DFT results

Calculations on Sr₃CoScO₆ (R3̄c, no. 167) with r2SCAN+U yield an rms vibrational amplitude of strontium along a single axis at T = 298 K of 0.070 angstrom, an rms vibrational amplitude of cobalt along a single axis at T = 298 K of 0.055 angstrom, an rms vibrational amplitude of scandium along a single axis at T = 298 K of 0.060 angstrom and an rms vibrational amplitude of oxygen along a single axis at T = 298 K of 0.075 angstrom. With r2SCAN+U, we obtain for Cs₂LiMnO₄ (Cmc2₁, no. 36) an rms vibrational amplitude of cesium along a single axis at T = 298 K of 0.138 angstrom, an rms vibrational amplitude of lithium along a single axis at T = 298 K of 0.130 angstrom, an rms vibrational amplitude of manganese along a single axis at T = 298 K of 0.108 angstrom and an rms vibrational amplitude of oxygen along a single axis at T = 298 K of 0.140 angstrom. Calculations on NaTl₂CrF₆ (Fm3̄m, no. 225) with r2SCAN+U yield an rms vibrational amplitude of sodium along a single axis at T = 298 K of 0.111 angstrom, an rms vibrational amplitude of thallium along a single axis at T = 298 K of 0.137 angstrom, an rms vibrational amplitude of chromium along a single axis at T = 298 K of 0.088 angstrom and an rms vibrational amplitude of fluorine along a single axis at T = 298 K of 0.135 angstrom. With r2SCAN, we obtain for Ba₃MgPtO₆ (R3̄c, no. 167) an rms vibrational amplitude of barium along a single axis at T = 298 K of 0.079 angstrom, an rms vibrational amplitude of magnesium along a single axis at T = 298 K of 0.079 angstrom, an rms vibrational amplitude of platinum along a single axis at T = 298 K of 0.058 angstrom and an rms vibrational amplitude of oxygen along a single axis at T = 298 K of 0.086 angstrom. Calculations on HoAgTe₂ (P4̄2₁m, no. 113) with r2SCAN+rVV10 yield an rms vibrational amplitude of silver along a single axis at T = 298 K of 0.157 angstrom, an rms vibrational amplitude of holmium along a single axis at T = 298 K of 0.106 angstrom and an rms vibrational amplitude of tellurium along a single axis at T = 298 K of 0.108 angstrom. With r2SCAN, we obtain for ordered CaZr₀.₅Ti₀.₅GeO₅ (P1̄, no. 2) an rms vibrational amplitude of calcium along a single axis at T = 298 K of 0.102 angstrom, an rms vibrational amplitude of zirconium along a single axis at T = 298 K of 0.068 angstrom, an rms vibrational amplitude of titanium along a single axis at T = 298 K of 0.069 angstrom, an rms vibrational amplitude of germanium along a single axis at T = 298 K of 0.066 angstrom and an rms vibrational amplitude of oxygen along a single axis at T = 298 K of 0.087 angstrom. With r2SCAN, we obtain for Cu₄MnSi₂S₇ (C2, no. 5) an rms vibrational amplitude of copper along a single axis at T = 298 K of 0.122 angstrom, an rms vibrational amplitude of manganese along a single axis at T = 298 K of 0.114 angstrom, an rms vibrational amplitude of silicon along a single axis at T = 298 K of 0.084 angstrom and an rms vibrational amplitude of sulfur along a single axis at T = 298 K of 0.092 angstrom. Calculations on Na4BiIn3S8 (R-3m) with r2SCAN yield an rms vibrational amplitude of sodium along a single axis at T = 298 K of 0.135 angstrom, an rms vibrational amplitude of bismuth along a single axis at T = 298 K of 0.091 angstrom, an rms vibrational amplitude of indium along a single axis at T = 298 K of 0.097 angstrom and an rms vibrational amplitude of sulfur along a single axis at T = 298 K of 0.097 angstrom. With r2SCAN, we obtain for LaAgOTe (P4/nmm, no. 129) an rms vibrational amplitude of silver along a single axis at T = 298 K of 0.140 angstrom, an rms vibrational amplitude of lanthanum along a single axis at T = 298 K of 0.082 angstrom, an rms vibrational amplitude of oxygen along a single axis at T = 298 K of 0.090 angstrom and an rms vibrational amplitude of tellurium along a single axis at T = 298 K of 0.100 angstrom. Calculations on LaPd₂Si₂ (I4/mmm, no. 139) with r2SCAN yield an rms vibrational amplitude of lanthanum along a single axis at T = 298 K of 0.074 angstrom, an rms vibrational amplitude of palladium along a single axis at T = 298 K of 0.090 angstrom and an rms vibrational amplitude of silicon along a single axis at T = 298 K of 0.081 angstrom. With r2SCAN, we obtain for BaPt₂O₆ (P3̄1m, no. 162) an rms vibrational amplitude of barium along a single axis at T = 298 K of 0.102 angstrom, an rms vibrational amplitude of platinum along a single axis at T = 298 K of 0.079 angstrom and an rms vibrational amplitude of oxygen along a single axis at T = 298 K of 0.106 angstrom. Calculations on ordered AlSb₀.₅P₀.₅ (I4̄2d, no. 122) with r2SCAN+rVV10 yield an rms vibrational amplitude of aluminum along a single axis at T = 298 K of 0.094 angstrom, an rms vibrational amplitude of antimony along a single axis at T = 298 K of 0.089 angstrom and an rms vibrational amplitude of phosphorus along a single axis at T = 298 K of 0.087 angstrom.